When the initial uptake of bis(ethylcyclopentadienyl)ruthenium with no inhibitor on bare Rh(111) vs. methylated amorphous SiO$_2$ standing in for SiOCH, σ(Si-CH$_3$) = 2.8 nm⁻², σ(OH) = 1.4 nm⁻² (p$_{precursor}$ = 10 Pa) is calculated with transition-state theory on rev-vdW-DF2//r2SCAN+rVV10 (no better than guessing on published processes) (remark: this method missed its lab check on sticking probabilities; first steps on ideal surfaces, not a film's selectivity; one patch of a glass that a learned potential made; the limits are for a further step that takes 1 s or no time; the slab may have a lower form; this approach missed its lab check on selectivity; uptake on Rh(111) may be too high; uptake on SiOCH may be too high), the minimum log10 ratio of the uptake rate on Rh(111) to that on SiOCH at 150 °C is 19.1 and the upper limit of log10 of the uptake rate on Rh(111) over that on SiOCH at 150 °C is 22.0.